DFT results

Cl2 F8 Na1 (C2/c, #15) by r2SCAN -> formation energy from the elements -1.04 eV per atom
Ca3 Hf1 N6 Zr2 (C2/m, #12), Nb_Hf center, growth conditions giving the lowest defect formation energy by r2SCAN with HSE06 band edges (remark: further charges may be stable) -> defect formation energy ΔH_D,q (q = +1, E_F = E_V) -1.44 eV, defect formation energy ΔH_D,q (q = 0, E_F = E_V) -0.03 eV
Fe2 K3 Na1 O8 (P-3m1, #164) by r2SCAN with spin–orbit coupling -> magnetocrystalline anisotropy coefficient -0.040 MJ/m³, E_MAE -0.027 meV per magnetic atom
amorphous Sb29Ge20Te44Se7 by r2SCAN with HSE06's shift (remark: a learned potential made the glass; this method failed a lab check: Tauc gap, between like materials) -> theoretical Tauc gap energy E_T 0.500 eV
Au1 La4 Pd7 (P-1, #2) by r2SCAN -> V_zz at the Au nucleus -36.3 ×10²¹ V/m², asymmetry parameter of the electric field gradient at Au 0.29, absolute value of eQV_zz/h at the gold nucleus 481 MHz, max. NQR freq. (Au) 244 MHz
N2 Se1 Zr2 (P6_3/mmc, #194) by HSE06 with spin–orbit coupling -> intrinsic Seebeck coefficient at 600 K -215 uV/K, intrinsic Seebeck coefficient at 900 K -186 uV/K
Au2 Ba6 P1 (Pnnm, #58), 197Au Mössbauer parameters by r2SCAN -> gold quadrupole splitting Δ 0.70 mm/s, V_zz at the Au nucleus 6.61 ×10²¹ V/m², asymmetry parameter of the electric field gradient at Au 0.02
La2Fe2O7 (Fd-3m) by r2SCAN+U -> modulus of elasticity in shear 43.3 GPa, Young's modulus E 120 GPa, elastic anisotropy index Aᵁ 0.50